{"formula": "CaTiO3 (perovskite, 8 f.u.) with 1 Ga-for-Ti and 1 Ta-for-Ti substitutions", "case": "lowest arrangement found, stress-free, space group P1, pseudocubic axes a ≤ b ≤ c", "xc": "PBEsol on r2SCAN+rVV10 geometries", "remark": "not checked against measurements", "a-axis Born effective charge averaged over the Ca atoms [e]": 2.42, "mean Born effective charge Z*_bb of Ca [e]": 2.47, "average dynamical effective charge of calcium in the c direction [e]": 2.46, "a-axis Born effective charge averaged over the Ti atoms [e]": 6.58, "mean Born effective charge Z*_bb of Ti [e]": 6.86, "average dynamical effective charge of titanium in the c direction [e]": 6.50}